Relaxed structures from a DFT study of the reaction Sn-O-H* + SiH3(NiPr2) → Sn-O-SiH3* + HNiPr2 (next cycle's ligand exchange; following O-H* + SnCl4 → O-SnCl3* + HCl and then O-SnCl3* + H2O → O-SnCl2(OH)* + HCl and then O-SnCl2(OH)* + H2O → O-SnCl(OH)2* + HCl and then O-SnCl(OH)2* + H2O → O-Sn(OH)3* + HCl; the grafted Sn is bonded to one O and one OH of the surface) on α-cristobalite SiO2(101) with 4.9 single silanols per nm²

They can include metastable forms, forms that only their symmetry keeps from distorting, and reference structures, such as a clean host or a free molecule. Many lattices were held, and may come from another functional. Learned potentials proposed many of the starting structures, and made any amorphous part.

A slab (6 C, 35 H, 1 N, 67 O, 33 Si and 1 Sn atoms), relaxed in r2SCAN+rVV10 with the first 40 atoms held:
143
Lattice="12.8567 0 0 -2.0524 12.6918 0 0 0 27.5" pbc="T T F"
H 7.08 2.814 6
H 3.353 5.987 6
H -0.375 9.16 6
H 8.755 12.333 6
H 1.73 0.184 6.474
H 10.859 3.357 6.474
H 7.132 6.53 6.474
H 3.405 9.703 6.474
O 5.86 1.102 7.332
O 2.133 4.275 7.332
O 11.262 7.448 7.332
O 7.535 10.621 7.332
Si 6.589 2.542 7.355
Si 2.862 5.715 7.355
Si -0.866 8.888 7.355
Si 8.264 12.061 7.355
Si 2.254 0.294 7.843
O 9.266 0.518 7.774
Si 11.383 3.467 7.843
O 5.539 3.691 7.774
Si 7.656 6.64 7.843
O 1.812 6.864 7.774
Si 3.929 9.813 7.843
O 10.942 10.037 7.774
O 0 2.816 7.898
O 9.129 5.989 7.898
O 5.402 9.162 7.898
O 1.675 12.335 7.898
Si 5.232 0.017 8.345
O 2.383 1.84 8.29
Si 1.505 3.19 8.345
O 11.512 5.013 8.29
Si 10.634 6.363 8.345
O 7.785 8.186 8.29
Si 6.907 9.536 8.345
O 4.058 11.358 8.29
O 7.806 2.577 8.414
O 4.078 5.75 8.414
O 0.351 8.923 8.414
O 9.48 12.096 8.414
Si 9.109 1.721 8.845
Si 10.781 11.237 8.85
O 10.408 2.68 8.866
Si 5.375 4.89 8.855
O 6.681 5.844 8.865
Si 1.652 8.063 8.851
O 2.952 9.022 8.865
O -0.776 12.196 8.865
O 5.251 0.685 9.815
O 1.534 3.863 9.805
O 10.649 6.989 9.834
O 6.883 10.185 9.826
O 8.958 1.126 10.342
O 5.18 4.297 10.347
O 1.468 7.454 10.333
O 10.586 10.647 10.34
O 0.13 2.172 11.217
Si 0.883 3.609 11.249
O 1.82 11.681 11.23
Si 4.614 0.425 11.273
O 9.217 5.362 11.317
Si 10.012 6.775 11.298
O 5.533 8.498 11.314
Si 6.289 9.927 11.306
O -0.155 4.792 11.603
O 9.011 7.99 11.641
O 3.582 1.607 11.661
O 5.259 11.108 11.723
Si -1.713 10.847 11.848
Si 9.465 1.357 11.857
Si 5.686 4.492 11.875
Si 1.993 7.669 11.852
O -0.244 10.219 12.021
O 10.938 0.758 12.145
O 7.153 3.838 12.08
O 3.456 7.029 12.074
O 9.56 2.92 12.241
O 5.839 6.05 12.247
O 2.136 9.237 12.191
O -1.593 12.42 12.207
Si 12.502 1.111 12.344
Si 1.295 10.611 12.344
O 5.815 0.468 12.368
O 2.054 3.65 12.356
Si 8.677 4.271 12.383
O 11.189 6.785 12.409
Si 4.994 7.421 12.414
O 7.515 10.006 12.356
O 8.432 0.576 12.83
Si 3.339 2.763 12.781
Si -0.341 5.926 12.752
O 0.938 6.91 12.823
Si 8.814 9.136 12.776
O 10.118 10.092 12.847
Si 5.074 12.298 12.806
O 4.656 3.71 12.855
O -0.086 1.759 13.822
O 1.502 11.243 13.798
O 8.78 4.838 13.905
O 5.278 7.97 13.9
H 0.855 1.794 14.08
O 2.902 2.141 14.21
O -0.644 5.214 14.187
H 9.619 5.235 14.171
H -0.277 4.333 14.315
O 8.578 8.51 14.252
O 4.833 11.804 14.323
H 7.679 8.185 14.407
H 4.651 8.587 14.369
H 7.603 11.456 14.503
H 5.45 1.127 14.636
H 7.536 2.315 14.612
H 3.548 1.558 14.695
H 9.31 11.869 14.655
H 10.011 1.217 14.77
Sn 2.961 11.412 15.122
O 3.635 9.519 15.241
C 8.357 11.85 15.187
O 4.87 0.751 15.312
C 10.07 0.562 15.647
H 6.04 12.662 15.574
H 3.037 9.01 15.801
Si 7.867 2.243 16.041
H 8.469 11.155 16.024
H 12.048 1.159 16.065
N 8.641 0.571 16.228
H 8.899 3.205 16.455
C 11.102 1.119 16.607
H 10.872 2.134 16.937
H 6.68 2.284 16.906
H 5.195 10.997 16.912
O 2.152 11.191 16.92
H 1.679 11.994 17.163
H 11.24 0.477 17.48
H 4.331 12.431 17.531
H 7.345 11.92 17.645
C 6.49 12.599 17.601
C 5.21 11.793 17.663
H 5.114 11.318 18.642
C 8.638 0.905 18.744
H 9.498 1.568 18.659
H 7.731 1.508 18.825
H 8.739 0.349 19.679

A slab (6 C, 35 H, 1 N, 67 O, 33 Si and 1 Sn atoms), relaxed in r2SCAN+rVV10 with the first 40 atoms held:
143
Lattice="12.8567 0 0 -2.0524 12.6918 0 0 0 27.5" pbc="T T F"
H 7.08 2.814 6
H 3.353 5.987 6
H -0.375 9.16 6
H 8.755 12.333 6
H 1.73 0.184 6.474
H 10.859 3.357 6.474
H 7.132 6.53 6.474
H 3.405 9.703 6.474
O 5.86 1.102 7.332
O 2.133 4.275 7.332
O 11.262 7.448 7.332
O 7.535 10.621 7.332
Si 6.589 2.542 7.355
Si 2.862 5.715 7.355
Si -0.866 8.888 7.355
Si 8.264 12.061 7.355
Si 2.254 0.294 7.843
O 9.266 0.518 7.774
Si 11.383 3.467 7.843
O 5.539 3.691 7.774
Si 7.656 6.64 7.843
O 1.812 6.864 7.774
Si 3.929 9.813 7.843
O 10.942 10.037 7.774
O 0 2.816 7.898
O 9.129 5.989 7.898
O 5.402 9.162 7.898
O 1.675 12.335 7.898
Si 5.232 0.017 8.345
O 2.383 1.84 8.29
Si 1.505 3.19 8.345
O 11.512 5.013 8.29
Si 10.634 6.363 8.345
O 7.785 8.186 8.29
Si 6.907 9.536 8.345
O 4.058 11.358 8.29
O 7.806 2.577 8.414
O 4.078 5.75 8.414
O 0.351 8.923 8.414
O 9.48 12.096 8.414
Si 9.108 1.717 8.84
O 10.404 2.681 8.867
Si 5.377 4.891 8.856
O 6.682 5.845 8.865
Si 1.653 8.064 8.852
O 2.953 9.022 8.865
Si 10.781 11.237 8.853
O -0.776 12.197 8.865
O 5.243 0.692 9.812
O 1.531 3.871 9.803
O 10.638 6.984 9.836
O 6.887 10.191 9.823
O 8.959 1.072 10.316
O 1.471 7.466 10.342
O 10.595 10.657 10.349
O 5.195 4.306 10.354
O 0.1 2.224 11.234
Si 0.873 3.649 11.25
Si 4.603 0.462 11.274
Si 10.003 6.843 11.308
O 5.52 8.549 11.336
Si 6.283 9.974 11.305
O 1.8 11.723 11.258
O 9.16 5.463 11.4
O 3.581 1.658 11.645
O -0.152 4.85 11.589
O 9.034 8.091 11.61
O 5.265 11.174 11.694
Si 9.467 1.369 11.817
Si 5.68 4.524 11.887
Si 1.992 7.702 11.861
Si -1.716 10.889 11.86
O 10.934 0.781 12.147
O 9.565 2.958 12.061
O 7.143 3.868 12.13
O 3.455 7.066 12.094
O -0.254 10.252 12.062
O 5.838 6.088 12.237
O 2.126 9.273 12.188
O -1.583 12.469 12.182
O 5.809 0.516 12.362
Si 12.496 1.145 12.352
O 2.039 3.685 12.362
Si 8.681 4.272 12.374
O 11.191 6.848 12.406
Si 4.994 7.457 12.427
O 7.5 10.067 12.364
Si 1.288 10.646 12.371
Si -0.349 5.975 12.743
O 8.424 0.645 12.827
Si 3.329 2.798 12.78
O 0.938 6.946 12.838
Si 8.806 9.202 12.773
Si 5.072 12.351 12.79
O 4.638 3.757 12.863
O 10.098 10.171 12.872
O -0.103 1.771 13.84
O 1.506 11.265 13.829
O 5.289 7.989 13.918
O 8.887 4.653 13.956
H 0.835 1.791 14.11
O 2.901 2.161 14.202
H 9.735 5.062 14.183
O -0.69 5.249 14.166
O 8.559 8.525 14.226
H -0.238 4.415 14.34
O 4.845 11.841 14.302
H 7.651 8.222 14.375
H 4.664 8.615 14.381
H 8.612 12.472 14.401
H 9.933 2.182 14.53
H 5.508 1.213 14.724
H 3.562 1.588 14.684
H 7.452 2.401 14.861
H 7.733 11.057 15.008
Sn 2.99 11.464 15.124
O 3.638 9.558 15.224
O 4.868 0.802 15.319
C 8.47 11.822 15.267
Si 8.796 2.274 15.443
H 6.244 12.684 15.436
H 9.418 11.318 15.467
H 3.059 9.056 15.808
H 11.474 1.55 16.084
N 8.729 0.561 16.192
C 8.037 12.613 16.485
H 9.028 3.199 16.564
H 5.4 11.012 16.704
H 6.795 0.84 16.919
C 11.133 0.937 16.922
O 2.263 11.282 16.962
H 1.858 12.119 17.215
C 7.716 0.403 17.327
H 12.004 0.391 17.29
H 7.85 11.922 17.309
C 5.422 11.618 17.615
H 10.781 1.583 17.728
H 4.451 11.501 18.099
H 6.184 11.202 18.278
H 8.279 2.212 18.423
C 8.123 1.145 18.585
H 9.028 0.717 19.023
H 7.322 1.033 19.319

A slab (20 H, 67 O, 33 Si and 1 Sn atoms), relaxed in r2SCAN+rVV10 with the first 40 atoms held:
121
Lattice="12.8567 0 0 -2.0524 12.6918 0 0 0 27.5" pbc="T T F"
H 7.08 2.814 6
H 3.353 5.987 6
H -0.375 9.16 6
H 8.755 12.333 6
H 1.73 0.184 6.474
H 10.859 3.357 6.474
H 7.132 6.53 6.474
H 3.405 9.703 6.474
O 5.86 1.102 7.332
O 2.133 4.275 7.332
O 11.262 7.448 7.332
O 7.535 10.621 7.332
Si 6.589 2.542 7.355
Si 2.862 5.715 7.355
Si -0.866 8.888 7.355
Si 8.264 12.061 7.355
Si 2.254 0.294 7.843
O 9.266 0.518 7.774
Si 11.383 3.467 7.843
O 5.539 3.691 7.774
Si 7.656 6.64 7.843
O 1.812 6.864 7.774
Si 3.929 9.813 7.843
O 10.942 10.037 7.774
O 0 2.816 7.898
O 9.129 5.989 7.898
O 5.402 9.162 7.898
O 1.675 12.335 7.898
Si 5.232 0.017 8.345
O 2.383 1.84 8.29
Si 1.505 3.19 8.345
O 11.512 5.013 8.29
Si 10.634 6.363 8.345
O 7.785 8.186 8.29
Si 6.907 9.536 8.345
O 4.058 11.358 8.29
O 7.806 2.577 8.414
O 4.078 5.75 8.414
O 0.351 8.923 8.414
O 9.48 12.096 8.414
Si 9.108 1.72 8.85
Si 1.649 8.064 8.85
O 10.408 2.677 8.866
Si 5.377 4.892 8.854
O 6.68 5.848 8.866
O 2.953 9.02 8.868
Si 10.78 11.238 8.85
O -0.773 12.193 8.866
O 5.249 0.667 9.826
O 1.545 3.836 9.82
O 10.641 7.005 9.827
O 6.926 10.159 9.835
O 8.942 1.128 10.347
O 5.179 4.311 10.347
O 1.439 7.472 10.337
O 10.576 10.657 10.341
O 0.124 2.15 11.232
O 1.808 11.654 11.233
Si 4.589 0.406 11.273
Si 0.893 3.575 11.268
O 9.225 5.35 11.281
Si 10.007 6.768 11.293
O 5.505 8.488 11.296
Si 6.306 9.89 11.296
O -0.137 4.77 11.608
O 5.278 11.1 11.649
O 3.574 1.589 11.666
O 8.996 7.973 11.659
Si 9.469 1.359 11.863
Si 5.694 4.499 11.873
Si 1.958 7.65 11.859
Si -1.737 10.852 11.855
O 3.426 7.009 12.045
O -0.271 10.198 12.013
O 10.929 0.73 12.116
O 7.164 3.859 12.059
O 9.567 2.92 12.233
O 2.114 9.215 12.244
O -1.587 12.417 12.23
O 5.822 6.059 12.269
Si 1.262 10.588 12.336
O 5.788 0.432 12.378
Si 12.483 1.097 12.367
O 2.054 3.6 12.391
Si 8.691 4.275 12.375
O 11.194 6.774 12.39
Si 4.952 7.413 12.39
O 7.47 9.945 12.412
Si 5.079 12.304 12.69
O 8.409 0.573 12.823
Si 3.365 2.744 12.799
O 4.665 3.709 12.84
Si -0.359 5.895 12.757
O 0.923 6.884 12.837
Si 8.813 9.112 12.806
O 10.084 10.106 12.842
O -0.152 1.764 13.836
O 1.445 11.247 13.789
O 8.795 4.879 13.873
O 5.187 8.006 13.877
H 0.742 1.694 14.204
O 3.012 2.115 14.243
H 9.674 5.093 14.212
O -0.69 5.184 14.18
O 4.738 11.662 14.195
H -0.353 4.292 14.324
O 8.658 8.495 14.29
H 4.535 8.544 14.366
H 7.863 7.98 14.466
H 5.299 10.937 14.51
H 3.677 1.594 14.74
Sn 2.65 11.33 15.309
H 5.775 0.904 15.36
O 3.744 9.688 15.532
O 4.9 0.58 15.602
H 1.738 0.011 16.35
H 3.38 9.185 16.272
O 1.492 10.936 16.833
Si 0.165 11.733 17.373
H -0.91 10.753 17.651
H 0.479 12.477 18.617

A slab (20 H, 67 O, 33 Si and 1 Sn atoms), relaxed in r2SCAN+rVV10 with the first 40 atoms held:
121
Lattice="12.8567 0 0 -2.0524 12.6918 0 0 0 27.5" pbc="T T F"
H 7.08 2.814 6
H 3.353 5.987 6
H -0.375 9.16 6
H 8.755 12.333 6
H 1.73 0.184 6.474
H 10.859 3.357 6.474
H 7.132 6.53 6.474
H 3.405 9.703 6.474
O 5.86 1.102 7.332
O 2.133 4.275 7.332
O 11.262 7.448 7.332
O 7.535 10.621 7.332
Si 6.589 2.542 7.355
Si 2.862 5.715 7.355
Si -0.866 8.888 7.355
Si 8.264 12.061 7.355
Si 2.254 0.294 7.843
O 9.266 0.518 7.774
Si 11.383 3.467 7.843
O 5.539 3.691 7.774
Si 7.656 6.64 7.843
O 1.812 6.864 7.774
Si 3.929 9.813 7.843
O 10.942 10.037 7.774
O 0 2.816 7.898
O 9.129 5.989 7.898
O 5.402 9.162 7.898
O 1.675 12.335 7.898
Si 5.232 0.017 8.345
O 2.383 1.84 8.29
Si 1.505 3.19 8.345
O 11.512 5.013 8.29
Si 10.634 6.363 8.345
O 7.785 8.186 8.29
Si 6.907 9.536 8.345
O 4.058 11.358 8.29
O 7.806 2.577 8.414
O 4.078 5.75 8.414
O 0.351 8.923 8.414
O 9.48 12.096 8.414
Si 9.108 1.721 8.849
O 10.409 2.676 8.866
Si 5.376 4.892 8.854
O 6.68 5.847 8.866
Si 1.65 8.064 8.851
O 2.954 9.02 8.868
Si 10.781 11.238 8.851
O -0.773 12.194 8.866
O 5.245 0.659 9.829
O 1.543 3.849 9.813
O 10.638 6.999 9.83
O 6.923 10.162 9.834
O 8.94 1.132 10.348
O 5.174 4.308 10.347
O 1.44 7.48 10.341
O 10.588 10.66 10.345
O 0.12 2.158 11.212
Si 4.586 0.406 11.277
Si 0.879 3.589 11.253
O 9.213 5.354 11.296
Si 10 6.77 11.295
O 5.501 8.483 11.281
Si 6.297 9.888 11.291
O 1.795 11.661 11.259
O -0.155 4.779 11.592
O 8.995 7.984 11.649
O 5.263 11.093 11.65
O 3.573 1.598 11.655
Si 9.462 1.36 11.865
Si 5.683 4.5 11.875
Si 1.951 7.657 11.867
Si -1.743 10.864 11.864
O 10.927 0.743 12.117
O 7.15 3.858 12.07
O 3.42 7.017 12.055
O -0.279 10.213 12.055
O 9.55 2.92 12.245
O -1.593 12.431 12.229
O 5.814 6.06 12.265
O 2.102 9.22 12.259
O 5.786 0.432 12.38
Si 12.48 1.114 12.356
O 2.041 3.618 12.375
Si 8.676 4.277 12.387
O 11.185 6.779 12.393
Si 4.95 7.418 12.386
O 7.456 9.943 12.413
Si 1.257 10.597 12.368
Si 5.074 12.302 12.69
O 8.416 0.553 12.815
Si 3.346 2.754 12.78
O 4.647 3.716 12.842
Si -0.368 5.895 12.752
O 0.914 6.883 12.836
Si 8.805 9.117 12.802
O 10.067 10.123 12.842
O -0.145 1.8 13.816
O 1.458 11.254 13.823
O 8.778 4.881 13.886
O 5.2 8.025 13.863
H 0.765 1.769 14.152
O 2.966 2.117 14.218
H 9.656 5.103 14.222
O -0.692 5.167 14.168
O 4.745 11.631 14.194
H -0.399 4.253 14.274
O 8.658 8.487 14.282
H 4.531 8.53 14.37
H 5.271 10.857 14.449
H 7.872 7.956 14.451
H 3.617 1.539 14.669
H 6.97 1.996 14.738
Sn 2.718 11.353 15.301
O 4.905 0.63 15.467
O 3.711 9.631 15.456
Si 6.135 1.642 15.909
H 3.384 9.174 16.242
H 5.517 2.862 16.471
H 6.985 0.979 16.93
O 1.805 10.994 16.999
H 1.361 11.773 17.35

A slab (20 H, 67 O, 33 Si and 1 Sn atoms), relaxed in r2SCAN+rVV10 with the first 40 atoms held:
121
Lattice="12.8567 0 0 -2.0524 12.6918 0 0 0 27.5" pbc="T T F"
H 7.08 2.814 6
H 3.353 5.987 6
H -0.375 9.16 6
H 8.755 12.333 6
H 1.73 0.184 6.474
H 10.859 3.357 6.474
H 7.132 6.53 6.474
H 3.405 9.703 6.474
O 5.86 1.102 7.332
O 2.133 4.275 7.332
O 11.262 7.448 7.332
O 7.535 10.621 7.332
Si 6.589 2.542 7.355
Si 2.862 5.715 7.355
Si -0.866 8.888 7.355
Si 8.264 12.061 7.355
Si 2.254 0.294 7.843
O 9.266 0.518 7.774
Si 11.383 3.467 7.843
O 5.539 3.691 7.774
Si 7.656 6.64 7.843
O 1.812 6.864 7.774
Si 3.929 9.813 7.843
O 10.942 10.037 7.774
O 0 2.816 7.898
O 9.129 5.989 7.898
O 5.402 9.162 7.898
O 1.675 12.335 7.898
Si 5.232 0.017 8.345
O 2.383 1.84 8.29
Si 1.505 3.19 8.345
O 11.512 5.013 8.29
Si 10.634 6.363 8.345
O 7.785 8.186 8.29
Si 6.907 9.536 8.345
O 4.058 11.358 8.29
O 7.806 2.577 8.414
O 4.078 5.75 8.414
O 0.351 8.923 8.414
O 9.48 12.096 8.414
Si 1.649 8.065 8.849
Si 10.78 11.238 8.849
Si 9.108 1.72 8.853
O 10.408 2.675 8.866
Si 5.378 4.893 8.852
O 6.68 5.848 8.865
O 2.954 9.02 8.868
O -0.773 12.193 8.866
O 5.252 0.656 9.83
O 1.541 3.832 9.824
O 10.642 7.005 9.826
O 6.931 10.161 9.834
O 5.181 4.312 10.344
O 1.432 7.474 10.336
O 10.579 10.655 10.339
O 8.934 1.136 10.353
O 0.091 2.162 11.23
O 1.768 11.673 11.244
Si 4.575 0.412 11.271
Si 0.877 3.578 11.268
O 9.219 5.35 11.276
Si 9.999 6.769 11.287
O 5.48 8.504 11.276
Si 6.295 9.898 11.289
O 3.576 1.618 11.636
O -0.142 4.784 11.604
O 8.987 7.977 11.643
O 5.276 11.119 11.633
Si 9.443 1.364 11.877
Si 5.685 4.519 11.87
Si 1.946 7.662 11.858
Si -1.755 10.86 11.858
O 3.412 7.018 12.048
O -0.293 10.205 12.046
O 10.904 0.735 12.135
O 7.151 3.878 12.077
O 2.099 9.229 12.236
O -1.607 12.428 12.222
O 9.545 2.924 12.252
O 5.816 6.082 12.252
Si 1.243 10.598 12.348
O 5.755 0.419 12.394
Si 12.459 1.105 12.365
O 2.028 3.589 12.404
Si 8.68 4.288 12.382
O 11.181 6.781 12.389
Si 4.94 7.431 12.378
O 7.447 9.931 12.42
Si 5.055 12.304 12.695
O 8.38 0.578 12.832
Si 3.362 2.756 12.784
O 4.64 3.747 12.831
Si -0.368 5.906 12.754
O 0.909 6.901 12.838
Si 8.8 9.107 12.799
O 10.054 10.123 12.837
O -0.161 1.772 13.833
O 1.44 11.245 13.807
O 8.8 4.917 13.87
O 5.178 8.037 13.856
H 0.741 1.71 14.181
O 3.05 2.093 14.224
H 9.687 5.101 14.207
O -0.697 5.192 14.177
O 4.713 11.588 14.172
H -0.368 4.295 14.31
O 8.68 8.469 14.277
H 7.969 7.838 14.427
H 4.501 8.53 14.363
H 5.253 10.82 14.415
H 3.754 1.568 14.661
Sn 2.701 11.341 15.281
O 4.991 0.592 15.536
O 3.66 9.605 15.463
H 3.255 9.089 16.174
H 4.748 0.796 16.449
O 1.639 11.137 16.93
H -0.536 9.749 17.01
H 1.554 8.613 17.364
Si 0.817 9.895 17.598
H 0.714 10.11 19.059

A slab (20 H, 67 O, 33 Si and 1 Sn atoms), relaxed in r2SCAN+rVV10 with the first 40 atoms held:
121
Lattice="12.8567 0 0 -2.0524 12.6918 0 0 0 27.5" pbc="T T F"
H 7.08 2.814 6
H 3.353 5.987 6
H -0.375 9.16 6
H 8.755 12.333 6
H 1.73 0.184 6.474
H 10.859 3.357 6.474
H 7.132 6.53 6.474
H 3.405 9.703 6.474
O 5.86 1.102 7.332
O 2.133 4.275 7.332
O 11.262 7.448 7.332
O 7.535 10.621 7.332
Si 6.589 2.542 7.355
Si 2.862 5.715 7.355
Si -0.866 8.888 7.355
Si 8.264 12.061 7.355
Si 2.254 0.294 7.843
O 9.266 0.518 7.774
Si 11.383 3.467 7.843
O 5.539 3.691 7.774
Si 7.656 6.64 7.843
O 1.812 6.864 7.774
Si 3.929 9.813 7.843
O 10.942 10.037 7.774
O 0 2.816 7.898
O 9.129 5.989 7.898
O 5.402 9.162 7.898
O 1.675 12.335 7.898
Si 5.232 0.017 8.345
O 2.383 1.84 8.29
Si 1.505 3.19 8.345
O 11.512 5.013 8.29
Si 10.634 6.363 8.345
O 7.785 8.186 8.29
Si 6.907 9.536 8.345
O 4.058 11.358 8.29
O 7.806 2.577 8.414
O 4.078 5.75 8.414
O 0.351 8.923 8.414
O 9.48 12.096 8.414
Si 1.649 8.064 8.85
Si 10.78 11.238 8.849
Si 9.108 1.72 8.85
O 10.408 2.676 8.867
Si 5.377 4.892 8.854
O 6.68 5.848 8.866
O 2.954 9.019 8.868
O -0.773 12.192 8.867
O 5.256 0.675 9.822
O 1.542 3.829 9.825
O 10.644 7.006 9.826
O 6.928 10.152 9.839
O 8.938 1.129 10.348
O 5.183 4.314 10.349
O 1.433 7.475 10.337
O 10.569 10.655 10.337
O 0.114 2.147 11.24
O 1.814 11.642 11.189
Si 4.592 0.395 11.263
Si 0.894 3.567 11.275
O 9.238 5.336 11.273
Si 10.011 6.76 11.289
O 5.514 8.475 11.302
Si 6.314 9.878 11.302
O -0.127 4.768 11.621
O 3.571 1.571 11.666
O 8.993 7.959 11.656
O 5.283 11.085 11.658
Si -1.737 10.847 11.848
Si 9.462 1.35 11.866
Si 5.695 4.495 11.877
Si 1.956 7.652 11.857
O 3.423 7.006 12.035
O -0.268 10.195 11.991
O 10.922 0.717 12.113
O 7.168 3.863 12.065
O 9.565 2.91 12.244
O 2.116 9.216 12.246
O -1.589 12.411 12.227
O 5.814 6.052 12.287
Si 1.264 10.592 12.305
O 5.783 0.413 12.375
Si 12.475 1.087 12.369
O 2.056 3.579 12.398
Si 8.698 4.272 12.374
O 11.198 6.775 12.385
Si 4.946 7.409 12.395
O 7.478 9.931 12.42
Si 5.074 12.29 12.696
O 8.402 0.565 12.824
Si 3.371 2.726 12.801
O 4.67 3.692 12.836
Si -0.356 5.899 12.762
O 0.926 6.889 12.843
Si 8.824 9.097 12.807
O 10.091 10.097 12.838
O 1.447 11.288 13.74
O -0.169 1.744 13.842
O 8.812 4.893 13.867
O 5.159 8.005 13.884
H 0.716 1.652 14.226
H 9.697 5.077 14.207
O -0.7 5.201 14.189
O 4.728 11.651 14.201
O 3.032 2.099 14.25
O 8.696 8.473 14.29
H -0.332 4.327 14.36
H 4.503 8.541 14.364
H 7.97 7.862 14.452
H 5.29 10.93 14.52
H 3.704 1.595 14.753
Sn 2.6 11.327 15.306
H 5.8 0.844 15.416
O 3.701 9.699 15.569
O 4.912 0.554 15.655
H -0.945 9.985 15.814
H -0.718 12.374 16.036
H 3.284 9.171 16.262
Si -0.338 11.065 16.633
O 1.296 10.908 16.702
H -0.862 10.991 18.016

A slab (20 H, 67 O, 33 Si and 1 Sn atoms), relaxed in r2SCAN+rVV10 with the first 40 atoms held:
121
Lattice="12.8567 0 0 -2.0524 12.6918 0 0 0 27.5" pbc="T T F"
H 7.08 2.814 6
H 3.353 5.987 6
H -0.375 9.16 6
H 8.755 12.333 6
H 1.73 0.184 6.474
H 10.859 3.357 6.474
H 7.132 6.53 6.474
H 3.405 9.703 6.474
O 5.86 1.102 7.332
O 2.133 4.275 7.332
O 11.262 7.448 7.332
O 7.535 10.621 7.332
Si 6.589 2.542 7.355
Si 2.862 5.715 7.355
Si -0.866 8.888 7.355
Si 8.264 12.061 7.355
Si 2.254 0.294 7.843
O 9.266 0.518 7.774
Si 11.383 3.467 7.843
O 5.539 3.691 7.774
Si 7.656 6.64 7.843
O 1.812 6.864 7.774
Si 3.929 9.813 7.843
O 10.942 10.037 7.774
O 0 2.816 7.898
O 9.129 5.989 7.898
O 5.402 9.162 7.898
O 1.675 12.335 7.898
Si 5.232 0.017 8.345
O 2.383 1.84 8.29
Si 1.505 3.19 8.345
O 11.512 5.013 8.29
Si 10.634 6.363 8.345
O 7.785 8.186 8.29
Si 6.907 9.536 8.345
O 4.058 11.358 8.29
O 7.806 2.577 8.414
O 4.078 5.75 8.414
O 0.351 8.923 8.414
O 9.48 12.096 8.414
Si 1.645 8.063 8.843
Si 9.108 1.72 8.854
O 10.409 2.676 8.868
Si 5.377 4.895 8.86
O 6.684 5.846 8.866
O 2.953 9.015 8.871
Si 10.782 11.239 8.851
O -0.774 12.196 8.865
O 5.246 0.662 9.828
O 1.536 3.837 9.82
O 10.641 7.001 9.829
O 6.958 10.15 9.836
O 1.391 7.446 10.313
O 10.598 10.659 10.345
O 8.935 1.141 10.358
O 5.177 4.364 10.375
O 0.069 2.178 11.23
O 1.747 11.675 11.216
Si 4.568 0.406 11.27
Si 0.865 3.589 11.26
O 9.216 5.34 11.275
Si 9.99 6.764 11.285
O 5.509 8.465 11.251
Si 6.297 9.876 11.276
O -0.15 4.8 11.592
O 8.977 7.972 11.638
O 5.265 11.093 11.574
O 3.572 1.61 11.652
Si 1.918 7.653 11.823
Si 9.413 1.352 11.894
Si 5.648 4.553 11.918
Si -1.759 10.879 11.871
O 3.383 7.007 11.996
O 7.121 3.931 12.128
O -0.297 10.241 12.108
O 10.886 0.759 12.17
O 2.071 9.218 12.18
O -1.631 12.449 12.23
O 9.484 2.912 12.289
Si 1.26 10.611 12.349
O 5.754 0.395 12.387
Si 12.444 1.13 12.378
O 2.019 3.606 12.388
Si 8.663 4.302 12.399
O 5.754 6.104 12.371
O 11.168 6.784 12.395
Si 4.885 7.471 12.382
O 7.429 9.915 12.431
Si -0.379 5.911 12.75
Si 5.035 12.245 12.67
O 8.36 0.525 12.824
Si 3.334 2.748 12.792
O 0.896 6.915 12.844
Si 8.795 9.102 12.795
O 10.032 10.138 12.831
O 4.613 3.736 12.854
O -0.149 1.803 13.84
O 4.975 8.249 13.798
O 1.57 11.242 13.787
O 8.833 4.962 13.874
H 0.775 1.786 14.14
O 4.705 11.456 14.111
O 2.943 2.1 14.217
H 9.737 5.078 14.196
O -0.701 5.185 14.17
H -0.367 4.287 14.291
H 4.158 8.401 14.341
O 8.703 8.449 14.271
H 5.263 10.674 14.26
H 8.174 7.652 14.376
H 3.491 1.434 14.693
H 2.058 8.674 14.671
O 2.805 9.011 15.182
Sn 2.741 11.031 15.363
O 4.033 0.248 15.87
H 1.489 0.407 16.404
H 3.888 11.058 16.623
O 0.832 10.917 16.694
Si 0.753 12.606 16.859
H 0.511 10.268 17.326
H 3.019 0.236 18.287
